First-principles data

Task: estimate the r2SCAN result for the (101) surface of SmPdGa (Pnma) (remark: on (101), S nearest to Pd and Sm, H to Pd).
Answer: r2SCAN H$_2$S* dissociation barrier 0.17 eV and E$_{TS}$ for H$_2$S dissociation in r2SCAN -0.602 eV

Task: estimate the r2SCAN result for tetragonal ThPdGa$_5$(112) surface (#123) (remark: on (112), nearest to Ga and Th).
Answer: r2SCAN H$_2$S* dissociation barrier 0.20 eV, DFT-r2SCAN energy of side-by-side H$_2$S dissociation products -1.15 eV and E$_{TS}$ for H$_2$S dissociation in r2SCAN -0.449 eV